First-principles data

C15 MgZn₂ (Fd3̄m) by r2SCAN -> mean formation energy of a set of vacancies 0.58 eV